Simulation summary

crystal; case; method; remark; thermochemical reaction threshold ΔE(0 K) [eV]
gas-phase dissociative ionization e⁻ + SiBr(NMe2)2 → Si(NMe2)2 + Br⁺ + 2 e⁻; -; ωB97M-V//ωB97X-D3(BJ); not checked against measurements; 13.77
dissociative electron ionisation of an isolated AsCl₂Br molecule into AsCl₂⁺, atomic bromine and 2 outgoing electrons; -; ωB97M-V//ωB97X-D3(BJ); not checked against measurements; 11.09
electron-impact ion-pair formation from gas-phase FeI₂(CO)₄ giving FeI(CO)₄⁺ and I⁻; -; ωB97M-V//ωB97X-D3(BJ); not checked against measurements; 6.67
electron-attachment-induced cleavage of vapor-phase InH₂(NiPr₂) into neutral InH(NiPr₂) and the atomic hydrogen anion; -; PBE0-D3(BJ)//ωB97X-D3(BJ); not checked against measurements; 2.31
the gas-phase ion-pair formation e⁻ + ZnH(iPr) → ZnH⁻ + iPr⁺ + e⁻; -; PBE0-D3(BJ)//ωB97X-D3(BJ); not checked against measurements; 9.09
gas-phase dissociative electron attachment e⁻ + TaMeCl → TaCl⁻ + CH3; -; ωB97M-V//ωB97X-D3(BJ); "not checked against measurements; includes a large, rough spin-orbit shift; a ground state's spin is unsure"; 1.75
dissociative electron ionisation of an isolated SnF₂Br molecule into SnF₂⁺, atomic bromine and 2 outgoing electrons; -; PBE0-D3(BJ)//ωB97X-D3(BJ); not checked against measurements; 12.14
the gas-phase ion-pair formation e⁻ + HfCl(NH2)3 → HfCl(NH2)2⁺ + NH2⁻ + e⁻; -; ωB97M-V//ωB97X-D3(BJ); not checked against measurements; 10.40
gas-phase ion-pair formation e⁻ + TaCl4(OiPr) → TaCl3(OiPr)⁺ + Cl⁻ + e⁻; -; PBE0-D3(BJ)//ωB97X-D3(BJ); not checked against measurements; 6.63
OH⁺ + Lu + 2e⁻ fragmentation channel of gas-phase Lu(OH) under electron ionization; -; PBE0-D3(BJ)//ωB97X-D3(BJ); "not checked against measurements; an atom's spin-orbit lowering may be too small"; 18.80
gas-phase ion-pair formation e⁻ + Ga(CH2Ph)Cl2 → Ga(CH2Ph)Cl⁺ + Cl⁻ + e⁻; -; ωB97M-V//ωB97X-D3(BJ); not checked against measurements; 7.47
dissociative electron attachment to gas-phase RuI₂(CO) yielding RuI(CO)⁻ + I; -; PBE0-D3(BJ)//ωB97X-D3(BJ); not checked against measurements; -0.08
gas-phase dissociative ionization e⁻ + RhMeF → RhMe + F⁺ + 2 e⁻; -; CCSD(T)//ωB97X-D3(BJ); "not checked against measurements; a ground state's spin is unsure"; 21.17
ionizing collision of an electron with a free HCl molecule yielding Cl + H⁺ + 2e; -; r2SCAN-D4//ωB97X-D3(BJ); not checked against measurements; 17.96
gas-phase dissociative electron attachment e⁻ + c-C4F8O → C4F7O (SMILES F[C]1OC(F)(F)C(F)(F)C1(F)F) + F⁻; parent molecule: octafluorotetrahydrofuran; B2GP-PLYP-D3(BJ)//ωB97X-D3(BJ); not checked against measurements; 1.72
the gas-phase dissociative ionization e⁻ + GaCpMe → GaCp⁺ + CH3 + 2 e⁻; -; r2SCAN-D4//ωB97X-D3(BJ); not checked against measurements; 8.49
gas-phase dissociative ionization e⁻ + In(CH2SiMe3)Cl2 → InCl2⁺ + CH2SiMe3 + 2 e⁻; -; r2SCAN-D4//ωB97X-D3(BJ); not checked against measurements; 10.74
ionizing collision of an electron with a free ReBr₃ molecule producing ReBr₂ + Br⁺ + 2e; -; B2GP-PLYP-D3(BJ)//ωB97X-D3(BJ); not checked against measurements; 14.52
gas-phase dissociative electron attachment e⁻ + InMe(iPr) → InMe⁻ + iPr; -; PBE0-D3(BJ)//ωB97X-D3(BJ); not checked against measurements; 0.47
fragmentation of an isolated IrH(CO)₃ molecule into IrH(CO)₂⁻ and CO upon electron attachment; -; r2SCAN-D4//ωB97X-D3(BJ); not checked against measurements; 0.32
the gas-phase dissociative electron attachment e⁻ + GeH2FCl → GeHFCl⁻ + H; -; CCSD(T)//ωB97X-D3(BJ); not checked against measurements; 0.69
gas-phase dissociative ionization e⁻ + SiMe3(CH2tBu) → SiMe3⁺ + CH2tBu + 2 e⁻; -; B2GP-PLYP-D3(BJ)//ωB97X-D3(BJ); not checked against measurements; 9.85
the gas-phase dissociative ionization e⁻ + MoCpCl(CO) → MoCl(CO) + Cp⁺ + 2 e⁻; -; ωB97M-V//ωB97X-D3(BJ); not checked against measurements; 12.08
electron-attachment-induced cleavage of vapor-phase V(CF₃)Cl₃ into neutral V(CF₃)Cl₂ and the atomic chlorine anion; -; B2GP-PLYP-D3(BJ)//ωB97X-D3(BJ); not checked against measurements; 0.05
fragmentation of an isolated ZnCl₂(PH₃) molecule into ZnCl₂⁻ and PH₃ upon electron attachment; -; ωB97M-V//ωB97X-D3(BJ); not checked against measurements; -0.72
ionizing collision of an electron with a free TiCl(NH₂)₂ molecule producing Ti(NH₂)₂ + Cl⁺ + 2e; -; PBE0-D3(BJ)//ωB97X-D3(BJ); not checked against measurements; 17.97
gas-phase dissociative electron attachment e⁻ + ScCl3(NHMe2) → ScCl2(NHMe2)⁻ + Cl; -; r2SCAN-D4//ωB97X-D3(BJ); "not checked against measurements; a ground state's spin is unsure"; 5.07
gas-phase dissociative ionization e⁻ + Si(OH)2(OEt) → Si(OH)2 + OEt⁺ (rearranged) + 2 e⁻; -; CCSD(T)//ωB97X-D3(BJ); not checked against measurements; 9.17
dissociative electron attachment to gas-phase RuHF yielding RuF⁻ + H; -; CCSD(T)//ωB97X-D3(BJ); "not checked against measurements; a ground state's spin is unsure"; 1.30
gas-phase dissociative ionization e⁻ + RuCpEt(CO) → RuEt(CO)⁺ (rearranged) + Cp + 2 e⁻; -; B2GP-PLYP-D3(BJ)//ωB97X-D3(BJ); "not checked against measurements; a ground state's spin is unsure"; 11.40
the gas-phase ion-pair formation e⁻ + Ga(SMe)3 → Ga(SMe)2⁺ + SMe⁻ + e⁻; -; PBE0-D3(BJ)//ωB97X-D3(BJ); not checked against measurements; 8.30
ionizing collision of an electron with a free PF₂Cl molecule producing PFCl + F⁺ + 2e; -; PBE0-D3(BJ)//ωB97X-D3(BJ); not checked against measurements; 22.55